First-principles data

| Crystal | Case | Functional | Remark | Result |
|---|---|---|---|---|
| thallium-doped SiGe (F-43m) with a dopant concentration of 3.7×10²⁰ atoms/cm³ (1.56% of the silicon replaced) | ordered alloy, periodic array of neutral dopants, at the undoped r2SCAN lattice, no spin-orbit coupling | LAK on r2SCAN geometries | the same calculation in HSE06 missed its lab check | calculated Δ(EC − EV) of the pristine host with the same density p of jellium-compensated holes 0.007 eV; hole optical mass in the jellium-doped pure host at equal carrier density 0.314 m₀; unscreened ħω_p (undoped host, same hole concentration in jellium) 1.27 eV |
| α-Ga2O3 (R-3c) with Sn on 3.12% of the Ga sites (1.3×10²¹ cm⁻³) | periodic array of neutral dopants, at the undoped r2SCAN lattice, no spin-orbit coupling | LAK on r2SCAN geometries | the same calculation in HSE06 missed its lab check | calculated Δ(EC − EV) of the pristine host with the same density n of jellium-compensated electrons -0.014 eV; electron effective mass from the plasma frequency (undoped host in jellium, same n) 0.438 m₀; unscreened plasma energy Ep of the undoped host with an equal conduction-electron density on a uniform positive background 2.02 eV |
| cubic BN (F-43m) containing 2.7×10²¹ cm⁻³ substitutional Sn on B sites (3.12% site fraction) | periodic array of neutral dopants, at the undoped r2SCAN lattice, no spin-orbit coupling | HSE06 on r2SCAN geometries | this method missed its lab check | calculated Δ(EC − EV) of the pristine host with the same density n of jellium-compensated electrons -0.117 eV; electron effective mass from the plasma frequency (undoped host in jellium, same n) 0.420 m₀; unscreened plasma energy Ep of the undoped host with an equal conduction-electron density on a uniform positive background 2.95 eV |
| GaP (F-43m) at 6.25% Te occupancy of the P site (1.5×10²¹ Te atoms per cm³) | periodic array of neutral dopants, at the undoped r2SCAN lattice, no spin-orbit coupling | TASK on r2SCAN geometries | the same calculation in HSE06 missed its lab check | calculated Δ(EC − EV) of the pristine host with the same density n of jellium-compensated electrons -0.051 eV |
| GaAlAs2 (P-4m2) doped with magnesium to 3.4×10²⁰ cm⁻³ (3.12% of the aluminum sites) | ordered alloy, periodic array of neutral dopants, at the undoped r2SCAN lattice, no spin-orbit coupling | TASK on r2SCAN geometries | the same calculation in HSE06 missed its lab check | calculated Δ(EC − EV) of the pristine host with the same density p of jellium-compensated holes 0.007 eV; hole optical mass in the jellium-doped pure host at equal carrier density 0.465 m₀; unscreened ħω_p (undoped host, same hole concentration in jellium) 1.01 eV |
| wurtzite CdS (P63mc) with I on 6.25% of the S sites (1.2×10²¹ cm⁻³) | periodic array of neutral dopants, at the undoped r2SCAN+rVV10 lattice, no spin-orbit coupling | HSE06 on r2SCAN geometries | this method missed its lab check | calculated Δ(EC − EV) of the pristine host with the same density n of jellium-compensated electrons -0.145 eV; optical gap widening in a charged cell of the undoped host with as many extra electrons and a uniform positive background 1.536 eV; electron effective mass from the plasma frequency (undoped host in jellium, same n) 0.469 m₀; unscreened plasma energy Ep of the undoped host with an equal conduction-electron density on a uniform positive background 1.92 eV |
| InGaZnO4:B (R3m) at a doping concentration of 7.7×10²⁰ cm⁻³ (6.25% of Zn replaced) | crystal with Ga and Zn in separate layers, periodic array of neutral dopants, at the undoped r2SCAN lattice, site symmetry m, no spin-orbit coupling | LAK on r2SCAN geometries | the same calculation in HSE06 missed its lab check; another form is close in energy, and other methods may prefer it | calculated Δ(EC − EV) of the pristine host with the same density n of jellium-compensated electrons 0.010 eV; optical gap widening in a charged cell of the undoped host with as many extra electrons and a uniform positive background 0.990 eV; electron effective mass from the plasma frequency (undoped host in jellium, same n) 0.393 m₀; unscreened plasma energy Ep of the undoped host with an equal conduction-electron density on a uniform positive background 1.64 eV |
| CdTe (F-43m) with As on 3.12% of the Te sites (4.5×10²⁰ cm⁻³) | periodic array of neutral dopants, at the undoped r2SCAN+rVV10 lattice, no spin-orbit coupling | HSE06 on r2SCAN geometries | this method missed its lab check | calculated Δ(EC − EV) of the pristine host with the same density p of jellium-compensated holes 0.000 eV; shift of the absorption edge to higher energy in the dopant-free host with the same number of holes in jellium 0.265 eV; hole optical mass in the jellium-doped pure host at equal carrier density 0.591 m₀; unscreened ħω_p (undoped host, same hole concentration in jellium) 1.03 eV |
| c-Ge (Fd-3m) at a substitutional Be doping level of 6.8×10²⁰ cm⁻³ (atomic fraction 1.56%) | periodic array of neutral dopants, at the undoped r2SCAN lattice, no spin-orbit coupling, conduction band edge taken at L | HSE06 on r2SCAN geometries | this method missed its lab check; the band edge that is followed isn't the host's outermost in this method | calculated Δ(EC − EV) of the pristine host with the same density p of jellium-compensated holes -0.029 eV |
| silicon-doped GaP (F-43m) with a dopant concentration of 7.7×10²⁰ atoms/cm³ (3.12% of the phosphorus replaced) | periodic array of neutral dopants, at the undoped r2SCAN lattice, no spin-orbit coupling | LAK on r2SCAN geometries | the same calculation in HSE06 missed its lab check | calculated Δ(EC − EV) of the pristine host with the same density p of jellium-compensated holes 0.021 eV; hole optical mass in the jellium-doped pure host at equal carrier density 0.489 m₀; unscreened ħω_p (undoped host, same hole concentration in jellium) 1.48 eV |